First-principles data

Ga4As3Bi [Pmm2, orthorhombic] by r2SCAN -> lowest optical phonon at the zone centre (negative if imaginary) 46.36 cm⁻¹
GaAlNP [Pm, monoclinic] by PET-OMat-S (machine-learned potential) -> lowest optical phonon at the zone centre (negative if imaginary) 71.80 cm⁻¹